First-principles data

CrTeBr (No. 109) by r²SCAN+rVV10 => mean atomic volume 26.4 Å³ per atom